First-principles data

We ran DFT (LDA) on NpY3H8 (space group Pm-3m, #221) (remark: not the ground state) and found that its net magnetic moment μ is 0.3 μ_B/atom.
When CuNi3 (space group P4/mmm, #123) is calculated with mBEEF, the net magnetic moment μ is 0.5 μ_B/atom.
When the (110) surface of Ba2CaRuO6 (space group Fm-3m) (11.7 Å film) is calculated with DFT-HSE06 (remark: not the ground state), the net magnetic moment μ is 0.2 μ_B/atom.
We ran DFT-r2SCAN on AlCo4Mn2Si (space group C2/m, #12) and found that its net magnetic moment μ is 1.1 μ_B/atom.
When GaFe5V4 (110) (space group P4/mmm, #123) (4.0 Å film) is calculated with DFT (LDA) (remark: doubtful), the net magnetic moment μ is 0.2 μ_B/atom.
When Ni3Co4 (110) (space group Immm, #71) (8.0 Å film) is calculated with DFT-PBEsol, the net magnetic moment μ is 1.3 μ_B/atom.
We ran DFT-PBEsol on Fe12AlGa3 (space group Imm2) and found that its net magnetic moment μ is 1.6 μ_B/atom.
When Sn4CoFe (space group I422, #97) is calculated with DFT-r2SCAN, the net magnetic moment μ is 0.6 μ_B/atom.
We ran DFT-PBEsol on Na2BaFeV2O8 (space group P-3m1) and found that its net magnetic moment μ is 0.3 μ_B/atom.
When MgCuP2O7 (space group C2/c, #15) is calculated with DFT-r2SCAN, the net magnetic moment μ is 0.1 μ_B/atom.
We ran DFT-r2SCAN on a slab cut parallel to the (10-10) plane of CrLiRb2I6 (about 14 Å thick (on the ordered crystal's own axes), with Cl for the outermost I) and found that its net magnetic moment μ is 0.3 μ_B/atom.
When the (100) surface of EuC2 (space group I4/mmm) (5.7 Å film) is calculated with DFT-PBEsol, the net magnetic moment μ is 2.3 μ_B/atom.